| crystal | case | functional | remark | stable charge state at the VBM of 4H-SiC [e] | stable charge state for EF at the 4H-SiC conduction band minimum [e] |
|---|---|---|---|---|---|
| a Si dangling bond (backed by two C and one N) with P in place of the Si near the interface of nitrided SiO2 on 4H-SiC(11-20) | 0.7 Å into the 4H-SiC from interface 1 | HISS | one site in one model; shallow levels aren't counted | 1 | 0.00 |